Simulation summary

* baddeleyite (ZrO₂), Cl–Ga defect pair (ClO–GaZr), charge -1, spin 1/2, on the O site with 3 Zr at a mean 2.09 Å, about C1 symmetry, nucleus: Cl with 1 Ga at 2.34 Å and 2 Zr at 2.51 to 2.54 Å, part of the defect, 2.51 Å from the atom with the most spin: PBEsol on HSE06 geometries (remark: this charge is never the stable one) quadrupole coupling eQVzz/h of ³⁵Cl -17.5 MHz, net spin on the atom (in its Voronoi cell) 0.010 electrons